At the r2SCAN+rVV10 level, the reaction [C4H10O3Si]H* + Ru(EtCp)2 → [C4H10O3Si]Ru(EtCp)* + EtCpH (Ru(EtCp)2 = bis(ethylcyclopentadienyl)ruthenium) at a full inhibitor layer of butyltrihydroxysilane (bound by Si(nBu)(OH)3 + NH2* → SiC4H11O3* + NH3; 3.4 per nm²), less one molecule per cell, on a-Si<sub>3</sub>N<sub>4</sub> with 4.3 NH<sub>2</sub>/nm² and 4.3 NH/nm² (1.16 nm² cell) (remark: one patch of a glass that a learned potential made; the reference layer relaxed to a lower form; the slab has a lower form) shows a Bader partial charge on the reacting O atom in the transition-state structure of -1.44 e, a Bader partial charge on the reacting H atom in the transition-state structure of 0.41 e, a Bader partial charge on the reacting Ru atom in the transition-state structure of 0.79 e and a Bader partial charge on the reacting C atom in the transition-state structure of -0.19 e.

According to B2GP-PLYP-D3(BJ)//ωB97X-D3(BJ), fragmentation of a free AuF molecule into atomic gold and the F⁻ anion upon electron capture (remark: not checked against measurements) has a thermochemical threshold at 0 K of -0.45 eV.

At the HSE06 (relaxed in HSE06) level, amorphous indium gallium zinc oxide (In:Ga:Zn = 3:1:1 in atomic ratio) with interstitial hydrogen (mean over sites, Fermi level at the conduction band minimum, against ½H2) (remark: a learned potential made the glass; not checked against measurements; some of its traps are shallow in r2SCAN, and may ionise in a larger cell) shows an E<sub>f</sub> (q = -1) of 0.86 eV.

At the r2SCAN + SOC level, YCo<sub>2</sub>Si<sub>2</sub> (space group I4/mmm, #139) (remark: not checked against measurements) shows a (ħω_p,a)² of 11.9 eV² and a (ħω_p,c)² of 26.0 eV².

At the transition-state theory on r2SCAN+rVV10 level, the reaction MoOF4 → MoOF3* + F* at a full inhibitor layer of (dimethylamino)trimethylsilane (bound by SiMe3(NMe2) → SiC5H14N* + ½ H2; 2.0 per nm²), less one molecule per cell, on Mo (110), bare (1.54 nm² cell, gas at 10 Pa) (remark: not checked against measurements; an upper limit; with estimated vibrations) shows a log10 of the probability of reaction per gas-surface collision at 400 °C of 0.0.

At the r2SCAN+rVV10 level, wz-AlN:Zn,Zr with 8.33% Zn and 8.33% Zr as percentages of all cation sites ((0001) film at +1% biaxial strain, one quasi-random Al40Zn4Zr4N48 cell) (remark: not checked against measurements) shows a longitudinal wave velocity along the c axis at constant electric displacement of 9.44 km s⁻¹.

According to HSE06 ΔSCF on r2SCAN+rVV10 geometries, an O atom (bonded to H and C; donating an H bond to F) of intact adsorbed acetylacetone (enol) on a-Al<sub>2</sub>O<sub>3</sub> with F coverage of 7.2 nm⁻² (coverage 0.90 per nm²) (remark: its lab check passed, but had no case like this; one small patch, and a learned potential made the glass; the surface is metastable, as it has a lower form) has an O 1s binding energy (referenced to the vacuum level of the adsorbate-free surface, calibrated to one measured line) of 539.82 eV and an E<sub>B</sub>(O 1s) − E<sub>B</sub>(substrate O 1s) of 2.11 eV.

At the r2SCAN+rVV10 level, wurtzite AlN with Mg on 12.5% of the cation sites and Zr on 12.5% of the cation sites, with the dopants confined to every second basal plane (stress-free, Al36Mg6Zr6N48 cell, single domain) (remark: not checked against measurements) shows an elastic constant C<sub>11</sub> of 326 GPa, an elastic constant C<sub>12</sub> of 135 GPa, an elastic constant C<sub>13</sub> of 117 GPa, an elastic constant C<sub>33</sub> of 287 GPa and an elastic constant C<sub>44</sub> of 95 GPa.